Computed values

| Crystal | Space group | System | Theory | Result |
|---|---|---|---|---|
| ordered In₀.₂₅Ga₀.₇₅Se₀.₂₅S₀.₇₅ | P3m1 | - | PBE+D3(BJ) | stiffness matrix element C13 10.45 GPa; stiffness matrix element C33 38.42 GPa; stiffness matrix element C44 9.33 GPa |
| ordered Sc₀.₂₅Al₀.₂₅In₀.₅N | P2/m | biaxially strained by +2% in the (001) plane | PET-OMAD-S (machine-learned potential) | strain energy 11.18 meV per atom; average in-plane stress (tensile positive) 7.791 GPa |
| C15 NaPt₂ | - | at p = 2.5 GPa | WC | density of states within about 0.2 eV of the Fermi energy 0.383 states/eV per atom |
| ordered InSe₀.₆₂₅S₀.₃₇₅ | P3m1 | - | r2SCAN+D3(BJ) | calculated lowest direct bandgap 0.755 eV |